## gas-phase reaction SiEt(NMe2)3 → SiH(NMe2)3 + C2H4
ωB97M-V//PBE0-D3(BJ) results
remark: not checked against measurements
reaction enthalpy at 298 K: 130.1 kJ/mol
Gibbs energy of reaction at 298 K and 1 bar: 83 kJ/mol
Gibbs energy of reaction at 500 K and 1 bar: 51 kJ/mol
Gibbs energy of reaction at 700 K and 1 bar: 19 kJ/mol

## the gas-phase abstraction Rh(cod)Cp + H → Rh(cyclo[CH2CH2CHCHCH2CHCHCH])Cp + H2, cod: 1,5-cyclooctadiene
PW6B95-D3(BJ)//ωB97X-D3(BJ) results
remark: the same calculation in ωB97M-V missed its lab check on transition metals' reaction enthalpies
reaction enthalpy at 298 K: -71.1 kJ/mol

## the gas-phase reaction SiCl3(NHiPr) → SiCl3(NH2) + propene
ωB97M-V//PBE0-D3(BJ) results
remark: not checked against measurements
reaction enthalpy at 298 K: 73.1 kJ/mol
Gibbs energy of reaction at 298 K and 1 bar: 19 kJ/mol
Gibbs energy of reaction at 500 K and 1 bar: -20 kJ/mol
Gibbs energy of reaction at 700 K and 1 bar: -59 kJ/mol

## gas-phase reaction RuH2(PF3)4 → Ru(PF3)4 + H2
RPBE//PBE0-D3(BJ) results
remark: not checked against measurements
reaction enthalpy at 298 K: 113.7 kJ/mol

## the gas-phase reaction cyclo[CH(CH2CH3)CH2CH2CH2CH2CH2] → cyclo[CH2CH2CH2CH2CH2CH] + C2H5
ωB97M(2)//PBE0-D3(BJ) results
reaction enthalpy at 298 K: 372.1 kJ/mol

## gas-phase ligand exchange Rh(acac)(cod) + AlH3 → RhH(cod) + AlH2(acac), acac: acetylacetonate, cod: 1,5-cyclooctadiene
PBE0-D3(BJ)//ωB97X-D3(BJ) results
remark: not checked against measurements
reaction enthalpy at 298 K: -81.3 kJ/mol

## HfF$_{4}$ + CH$_{3}$OH → Hf(CH$_{3}$O)F$_{3}$ + HF (gas-phase protonolysis)
CCSD(T)//ωB97X-D3(BJ) results
remark: the same calculation in ωB97M-V missed its lab check on transition metals' reaction enthalpies
reaction enthalpy at 298 K: 24.4 kJ/mol

## the gas-phase reaction As(OMe)3 → AsH(OMe)2 + HCHO
ωB97M(2)//PBE0-D3(BJ) results
remark: not checked against measurements
reaction enthalpy at 298 K: 130.2 kJ/mol